| Crystal | Space group | System | Theory | Remark | Core energy relative to the lowest-energy core structure in r2SCAN [eV/Å] |
|---|---|---|---|---|---|
| GaAs | No. 216 | perfect screw dislocation, Burgers vector 1/2⟨110⟩, line along ⟨110⟩, core structure: shuffle set, in the middle of a six-membered ring, dipole array with cores 20 Å apart | dielectric-dependent r²SCAN hybrid on r²SCAN geometries | the same calculation in r2SCAN missed its lab check; the lowest core is split in two, so its energy depends on the cell | 0.077 |